Simulation summary

monoclinic zirconia, La_Zr defect, charge 0, spin 1/2, about C1 symmetry, nucleus: Zr with 7 O at 2.04 to 2.26 Å, 3.18 Å from the atom with the most spin by r2SCAN on HSE06 geometries (remark: a lower, rearranged state exists) → quadrupole coupling eQVzz/h of ⁹¹Zr -21.5 MHz, net spin on the atom (in its Voronoi cell) -0.004 electrons
HfZrO4 (space group Pc), interstitial N, polar orthorhombic phase, Hf and Zr in alternate (001) planes, charge +2, spin 1/2, about C1 symmetry, nucleus: Zr with 6 O at 2.06 to 2.25 Å and 1 N at 2.16 Å, 2.16 Å from the atom with the most spin by PBEsol on HSE06 geometries → quadrupole coupling eQVzz/h of ⁹¹Zr -39.0 MHz, net spin on the atom (in its Voronoi cell) 0.000 electrons